1. CO2/Si(100)-(2×1) with OH and H on opposite ends of each dimer and every OH on the same side of the row, coverage 0.85 per nm², reacted: 1 of its O on 1 Si, its C on 1 Si, inserted into a surface bond, and in the surface 1 Si-Si bond opened: rev-vdW-DF2//r2SCAN+rVV10 (remark: not checked against measurements; other products may be lower) reaction energy for chemisorption from the gas, with reaction at the surface (negative = exothermic) -0.56 eV
2. AlMe2Cl adsorbed on α-cristobalite SiO2(101) with 4.9 OCH3 per nm², coverage 0.61 per nm², reacted: split into AlCH3Cl (on O) and C2H6 (with CH3 from the surface, unbound), 1 Al-C bond opened: r2SCAN+rVV10 (remark: not checked against measurements; counts from the monomer, though the vapour can be largely dimers; other products may be lower) reaction energy for chemisorption from the gas, with reaction at the surface (negative = exothermic) -3.35 eV